DFT results

1. rhombohedral RhGeTe3 (space group No. 148), Rh vacancy (VRh): r²SCAN+rVV10 with HSE06 band edges (remark: further charges may be stable) acceptor level (-/0) above E_v 0.07 eV, acceptor level (-/0) below E_c 0.52 eV, double acceptor level (2-/-) above E_v 0.51 eV, double acceptor level (2-/-) below E_c 0.09 eV